Within LDA on r2SCAN+rVV10 geometries, a ferroelectric Pca2_1 HfO2(111) film sandwiched between Ru(0001) electrodes under short-circuit conditions (6 cation planes thick, hcp Ru strained to fit the film, abrupt single-domain model, polarization counted from cubic fluorite, polarized from bottom to top, with one O vacancy just above cation plane 5 from the bottom (by its place in the cubic fluorite), on a site that is fourfold in the bulk, one per 45 Å², neutral cell) (remark: not checked against measurements; includes a slide or shear of the stack) is found to have a defect formation energy of the vacancy (chemical potential from O2 at 0 K, no correction applied) of 6.31 eV.

Within PBEsol on r2SCAN+rVV10 geometries, a capacitor at V = 0 (film: wurtzite Al0.67Sc0.33N (0001), both electrodes: TiN (111) with Ti termination) (8 cation planes thick, ordered alloy with zigzag chains of the rarer cation, rock-salt TiN strained to fit the film, abrupt single-domain model, polarized from bottom to top, with one N vacancy in the outermost layer at the bottom interface, one per 55 Å², neutral cell) (remark: not checked against measurements; the electrode is strained by up to 5.6%) is found to have a defect formation energy of the vacancy (chemical potential from N2 at 0 K, no correction applied) of 3.08 eV.

Within PBEsol on r2SCAN+rVV10 geometries, a w-Al0.67Sc0.33N(0001) capacitor (Pt(111) electrodes, shorted, V = 0) (8 cation planes thick, ordered alloy with zigzag chains of the rarer cation, fcc Pt strained to fit the film, abrupt single-domain model, polarized from bottom to top, with one N vacancy in the layer of cation plane 6 from the bottom, one per 55 Å², neutral cell) (remark: not checked against measurements) is found to have a defect formation energy of the vacancy (chemical potential from N2 at 0 K, no correction applied) of 3.55 eV.

the Ir(111)/Pca2_1-Hf0.5Zr0.5O2(111)/Ir(111) junction in short circuit (6 cation planes thick, ordered alloy, fcc Ir strained to fit the film, abrupt single-domain model, polarization counted from cubic fluorite, polarized from bottom to top, with one O vacancy just under cation plane 3 from the bottom (by its place in the cubic fluorite), on a site that is threefold in the bulk, one per 45 Å², neutral cell) was studied in LDA on r2SCAN+rVV10 geometries (remark: not checked against measurements; includes a local reversal of the film's polarization), where its defect formation energy of the vacancy (chemical potential from O2 at 0 K, no correction applied) equals 6.08 eV.